Simulation summary

At the r2SCAN level, ThCr2Si2-type Ir₂Si₂Y shows a 450 nm reflectance of 44 %, a 550 nm reflectance of 45 %, a 633 nm reflectance of 51 % and a 650 nm reflectance of 52 %. At the r2SCAN level, NdNiGe2 (space group Cmcm) shows a 450 nm reflectance of 47 %, a 550 nm reflectance of 46 %, a 633 nm reflectance of 49 % and a 650 nm reflectance of 49 %.